First-principles data

PbKF₂Br (space group C2/c), substitutional Rb on the K site, 1 in 6 by HSE -> theoretical widest band gap in the vicinity of the Fermi level 5.104 eV, theoretical energy separation between the highest filled and lowest empty states 5.104 eV
RbAg2FeV2O8 (space group P-3), neutral V-on-Ag antisite, 42-atom cell by DD-RSH-CAM (remark: not the ground state; doubtful) -> theoretical widest band gap in the vicinity of the Fermi level 2.181 eV
CaOCl, V_Cl^{0} defect in a sheet, cell size N_atoms = 24 by HISS -> theoretical widest band gap in the vicinity of the Fermi level 4.120 eV, theoretical energy separation between the highest filled and lowest empty states 4.120 eV, total magnetic moment per cell 1 μ_B, highest spin magnetic moment among all atomic sites 0.520 μ_B
cubic NaLaOsH6 (space group F-43m, no. 216), Ca_Na defect, 1 out of 8 by HSE -> theoretical widest band gap in the vicinity of the Fermi level 3.562 eV, theoretical energy separation between the highest filled and lowest empty states 0.000 eV
monoclinic Pb7SnS6Se2 (space group P2/m, no. 10) by EV93 -> theoretical widest band gap in the vicinity of the Fermi level 0.584 eV, theoretical energy separation between the highest filled and lowest empty states 0.584 eV
hexagonal Zn4S3Se (space group P63mc, no. 186) by HSE -> theoretical widest band gap in the vicinity of the Fermi level 2.749 eV, theoretical energy separation between the highest filled and lowest empty states 2.749 eV
rhombohedral YCuF6 (space group R-3, no. 148), Y_Cu^{0} defect, cell size N_atoms = 32 by PBEsol+U -> theoretical widest band gap in the vicinity of the Fermi level 5.230 eV, theoretical energy separation between the highest filled and lowest empty states 1.689 eV
monoclinic Mg5MnS6 (space group C2/m, no. 12), Se_S defect (site 1 of 2), 16.7% Se doping by HSE -> theoretical widest band gap in the vicinity of the Fermi level 3.030 eV, theoretical energy separation between the highest filled and lowest empty states 3.030 eV, total magnetic moment per cell 5 μ_B, highest spin magnetic moment among all atomic sites 4.565 μ_B
CsBiNb2O7 (space group Pmc21), neutral O interstitial, 44-atom cell by HISS -> theoretical widest band gap in the vicinity of the Fermi level 4.546 eV, theoretical energy separation between the highest filled and lowest empty states 4.546 eV
baddeleyite-type TiO2 (space group P21/c), W substituting for Ti, 1 in 8 by MN15 -> theoretical widest band gap in the vicinity of the Fermi level 2.534 eV, total magnetic moment per cell 2 μ_B, highest spin magnetic moment among all atomic sites 1.381 μ_B; vs expt.: undoped TiO2 (anatase, I41/amd): band gap 3.2 eV (bulk value)
tetragonal CuPN2 (space group I-42d, no. 122) by WC -> theoretical widest band gap in the vicinity of the Fermi level 1.817 eV, theoretical energy separation between the highest filled and lowest empty states 1.817 eV
BaLiBO₃ (space group P2₁/c), substitutional Zn on the B site, 1 in 8 by HSE -> theoretical widest band gap in the vicinity of the Fermi level 4.489 eV, theoretical energy separation between the highest filled and lowest empty states 1.385 eV, total magnetic moment per cell 1 μ_B, highest spin magnetic moment among all atomic sites 0.413 μ_B
In3Ga5Se5S3 (space group P3m1), neutral Se vacancy (site 1 of 5), 64-atom cell by B1WC -> theoretical widest band gap in the vicinity of the Fermi level 0.838 eV, theoretical energy separation between the highest filled and lowest empty states 0.838 eV
MgCd2ZnO4 (space group P1), neutral Zn vacancy, 32-atom cell by r²SCAN0 (remark: doubtful) -> theoretical widest band gap in the vicinity of the Fermi level 1.384 eV
monoclinic Ge3Si3N8 (space group Cc, no. 9), V_N^{0} defect (site 6 of 8), cell size N_atoms = 28 by PBE0 (remark: doubtful) -> theoretical widest band gap in the vicinity of the Fermi level 2.049 eV
rhombohedral Na2SrSnCl6 (space group R3, no. 146), Zn_Na defect (site 1 of 2), 1 out of 8 by GGA-PBEsol -> theoretical widest band gap in the vicinity of the Fermi level 2.176 eV, theoretical energy separation between the highest filled and lowest empty states 0.524 eV